Simulation summary

At the r2SCAN+rVV10 level, a (210) slab of phosphoryl dibromide fluoride (POBr2F) [#62] shows an E_surf of 0.10 J m⁻². At the DFT-r2SCAN level, the (11-20) surface of Lu3AlO6 [R-3] shows an E_surf of 1.65 J m⁻². At the DFT-r2SCAN level, a (211) slab of sodium manganese vanadium oxide (NaMn3V4O12) [#204] shows an E_surf of 1.19 J m⁻². According to DFT-r2SCAN, a (100) slab of CuPS [#60] has an E_surf of 0.40 J m⁻². According to DFT-r2SCAN, the (100) surface of Ti3Al5 [Pmmm] has an E_surf of 1.85 J m⁻². At the DFT-r2SCAN level, a (111) slab of titanium aluminum silicide (TiAl2Si) [#139] shows an E_surf of 1.40 J m⁻². At the DFT-r2SCAN level, a (20-21) slab of neodymium manganese copper arsenide (Nd2Mn3Cu9As7) [#174] shows an E_surf of 0.89 J m⁻². At the DFT-r2SCAN level, the (100) surface of L10 CoPt [P4/mmm] shows an E_surf of 2.20 J m⁻². At the DFT-r2SCAN level, the (112) surface of ZrTi2Ni [Cmcm] (no spin) shows an E_surf of 2.12 J m⁻². According to DFT-r2SCAN, the (0001) surface of Ti5Al2C3 [R-3m] has an E_surf of 2.10 J m⁻². At the DFT-r2SCAN level, a (100) slab of FeSi-type AuBe shows an E_surf of 1.15 J m⁻². At the DFT-r2SCAN level, a (0001) slab of titanium tin antimonide (Ti10Sn3Sb3) [#189] shows an E_surf of 1.20 J m⁻². According to DFT-r2SCAN, the (102) surface of GdFeAl4 [Pmma] has an E_surf of 1.50 J m⁻². According to DFT-r2SCAN, a (211) slab of Y-Fe-Al compound YFe4Al8 [#139] has an E_surf of 1.89 J m⁻². According to DFT-r2SCAN, a (001) slab of Rb-Au-In compound Rb2Au5In3 [#12] has an E_surf of 0.43 J m⁻². According to r2SCAN+rVV10, the (011) surface of BaCaBiF7 [P21/c] has an E_surf of 0.59 J m⁻². According to DFT-r2SCAN, a (112) slab of diplatinum silicide (Pt2Si) [#139] has an E_surf of 1.52 J m⁻². According to DFT-r2SCAN, a (110) slab of copper cadmium gallium telluride (CuCd2GaTe4) [#121] has an E_surf of 0.30 J m⁻². According to DFT-r2SCAN, a (113) slab of Mn-Ni-Al compound MnNi6Al [#123] has an E_surf of 2.36 J m⁻². According to r2SCAN+rVV10, a (111) slab of strontium gold antimonide (Sr2AuSb) [#225] (remark: may be polar) has an E_surf of 0.74 J m⁻². At the DFT-r2SCAN level, a (110) slab of lithium silver fluoride (LiAg2F4) [#70] shows an E_surf of 0.39 J m⁻². According to DFT-r2SCAN, a (001) slab of hafnium nickel phosphide (Hf4Ni3P8) [#115] (no spin) has an E_surf of 1.31 J m⁻². At the DFT-r2SCAN level, a (111) slab of LiCa4B3N6 [#229] (remark: perhaps lowered by a distortion) shows an E_surf of 1.41 J m⁻². According to DFT-PBEsol, a (211) slab of titanium nickel germanide (Ti4Ni4Ge7) [#139] (no spin) has an E_surf of 1.67 J m⁻².